According to r²SCAN, Ti8O13 (#148) has a first-step gravimetric water uptake from ice, relative to the starting solid of 1.1 %. At the r²SCAN level, Zr3Ca2O8 (#12) shows a first-step gravimetric water uptake from ice, relative to the starting solid of 4.3 %.